amorphous CaMgSi2O6, reaction Ca-O + H2 → Ca-H + H-O of one molecule with one Ca-O bond, at one 2.33 Å bond picked as typical, with the attacked Ca bonded to 8 O, and the leaving O to 1 Si, 1 Mg and 2 Ca at angles of 84°, 91° and 140° to the bond, with the molecule beside it, before it reacts by r2SCAN+rVV10 (remark: a learned potential made the glass) → r(Ca_attacked–O_leaving) 2.35 Å, separation between the Ca under attack and the incoming molecule's attacking H 4.05 Å, distance of the transferred hydrogen from the incoming molecule's attacking hydrogen 0.75 Å, O···H distance (leaving atom to transferred atom) 2.41 Å